Calculations on the dissociation of adsorbed CH3CH2I into adsorbed CH2CH2I and H on Rh(111) with 1.9 preadsorbed Cp ligands per nm² (lateral cell area: 1.57 nm²) with r²SCAN+rVV10//rev-vdW-DF2 (remark: the same calculation in rev-vdW-DF2 missed its lab check on clean surfaces' barriers; only an estimate, as no saddle converged; the slab's lower magnetic state isn't used; the clean surface's cell may differ in width; further bonds break past the saddle) yield a transition-state energy relative to that on the clean surface, both referenced to the gas phase of 0.72 eV.
Calculations on the reaction HCOOH* + Cl* → HCOO* + HCl* on Ir(111) precovered with 7.8 Cl per nm² (lateral cell area: 1.03 nm²) with rev-vdW-DF2 (remark: this method missed its lab check on clean surfaces' barriers; the search may have missed a lower arrangement of the layer; it binds differently on the clean surface) yield a transition-state energy relative to that on the clean surface, both referenced to the gas phase of 1.66 eV.
Calculations on the splitting of surface-bound (CH3)2NNH2 into surface-bound CH3N(CH2)NH2 and one hydrogen adatom on ruthenium (0001) precovered with methylcyclopentadienyl at an areal density of 1.9 nm⁻² (lateral cell area: 1.59 nm²) with optB88-vdW//rev-vdW-DF2 (remark: the same calculation in rev-vdW-DF2 missed its lab check on clean surfaces' barriers; the clean surface's cell may differ in width) yield a transition-state energy relative to that on the clean surface, both referenced to the gas phase of 0.52 eV.
With rev-vdW-DF2, we obtain for the reaction CH3OH* → CH3* + OH* on Mo(110) precovered with 1.7 C6H6 per nm² (1.75 nm² cell) (remark: this method missed its lab check on clean surfaces' barriers; the program warned about an electronic state; the clean surface's cell may differ in width) a transition-state energy relative to that on the clean surface, both referenced to the gas phase of 0.03 eV.